DFT results

[r²SCAN] potassium lithium sulfide KLiS in P4/nmm, no. 129, (100) surface, thickness t = 17.1 Å: electron affinity χ = 1.17 eV